{"compound": "ZrRuN₂", "space_group": "No. 187", "method": "PET-OMat-S (machine-learned potential)", "formation energy from the elements [eV per atom]": -0.22}
{"compound": "hcp Au", "space_group": "P63/mmc", "method": "GGA-PBE", "softest optical mode frequency at q = 0 (negative if unstable) [cm⁻¹]": 36.44}
{"compound": "In₂Sc₂YN₅", "space_group": "No. 65", "method": "r²SCAN", "relative energy vs. I4mm ordering [meV per atom]": 3.219}
{"compound": "Zr₂CaBaO₆", "space_group": "No. 25", "method": "MACE-MPA-0 (machine-learned potential)", "volume per atom [Å3/atom]": 15.1}
{"compound": "rhombohedral AlBiO₃", "system": "(0001) plane strained biaxially by -2.25%, remaining dimensions unchanged", "method": "r²SCAN", "effective mass of electrons [m_e]": 0.35}
{"compound": "NbInCS", "space_group": "No. 160", "method": "GGA-PBEsol", "remark": "doubtful", "directionally averaged hole effective mass (harmonic mean) [m_e]": 0.274}
{"compound": "Au₂CoO₄", "space_group": "No. 62", "method": "PBE+U", "length of lattice vector a [Å]": 7.061, "unit cell dimension b [Å]": 7.271, "c-axis length [Å]": 7.506}
{"compound": "Zr₂HfSiO₈", "space_group": "No. 10", "method": "SevenNet-l3i5 (machine-learned potential)", "Hill-averaged shear modulus GH [GPa]": 88.17, "Young's modulus (Voigt–Reuss–Hill average) [GPa]": 233.1}
{"compound": "GaInSeS", "space_group": "No. 156", "system": "pressurized to 4 GPa", "method": "PBE+D3(BJ)", "effective mass of electrons [m_e]": 0.12}
{"compound": "VTaSi₄", "space_group": "No. 3", "system": "(100)-plane biaxial strain: +1%", "method": "GGA-PBE", "density of states within about 0.4 eV of the Fermi energy [states/eV per atom]": 0.387}
{"compound": "alpha-Tl", "method": "DFT-LDA", "remark": "without LO-TO splitting", "highest phonon wavenumber at q = 0 (without LO–TO splitting) [cm⁻¹]": 94}
{"compound": "NiZrSi₄", "space_group": "No. 166", "method": "PET-OMat-S (machine-learned potential)", "volume per atom [Å3/atom]": 15.9}
{"compound": "SnGe₃C₄", "space_group": "No. 156", "method": "GFN1-xTB (tight binding)", "volume per atom [Å3/atom]": 12.6}
{"compound": "AlIn₅P₆", "space_group": "No. 115", "system": "pressurized to 6 GPa", "method": "r²SCAN", "calculated direct band gap [eV]": 1.791}
{"compound": "In6SbAs2P3", "space_group": "P31m", "system": "-1% biaxial strain in the (0001) plane", "method": "GFN1-xTB (tight binding)", "remark": "without LO-TO splitting", "highest phonon wavenumber at q = 0 (without LO–TO splitting) [cm⁻¹]": 335}
{"compound": "AlIn₂PAs₂", "space_group": "No. 44", "method": "GGA-PBE", "bulk modulus B [GPa]": 58}
{"compound": "NbHfPb₂O₆", "space_group": "No. 123", "system": "P4/mmm chemical order, 67% hetero-pairs", "method": "GGA-PBEsol", "density of states within about 0.4 eV of the Fermi energy [states/eV per atom]": 0.399, "relative energy vs. Fm3̄m ordering [meV per atom]": 4.065}
{"compound": "InLiCs₂Cl₆", "space_group": "No. 123", "system": "(001)-plane biaxial strain: +1.6%", "method": "GGA-PBEsol", "remark": "doubtful: the differences between the cells may be largely numerical noise or rounding", "effective mass of electrons [m_e]": 0.61}
{"compound": "GeSiO₄", "space_group": "No. 216", "method": "GGA-PBE", "calculated band gap [eV]": 3.79}
{"compound": "Mo₃SiO₄", "space_group": "No. 44", "system": "lattice fixed to that of Ti₃SiO₄", "method": "GGA-PBE", "density of states within about 0.2 eV of the Fermi energy [states/eV per atom]": 0.653}
{"compound": "Mo₃WTe₈", "space_group": "No. 25", "system": "(010)-plane biaxial strain: +0.8%", "method": "DFT-LDA", "directionally averaged hole effective mass (harmonic mean) [m_e]": 1.317}
{"compound": "AlLiBr₄", "space_group": "No. 115", "method": "PBE+D3(BJ)", "softest optical mode frequency at q = 0 (negative if unstable) [cm⁻¹]": 10.13}
{"compound": "SbO2", "space_group": "Fm-3m", "method": "PBE+D3", "density of states within about 0.2 eV of the Fermi energy [states/eV per atom]": 0.507, "Fermi-surface average of vF [10⁵ m/s]": 3.600, "structural energy difference relative to the C2/c form [meV per atom]": 382.4}
{"compound": "MoAg", "space_group": "Cmmm", "system": "+1% uniaxial strain along [001]", "method": "GGA-PBEsol", "longest Ag–neighbour distance in the first coordination sphere [Å]": 2.968, "⟨ε⊥⟩ [%]": -0.282}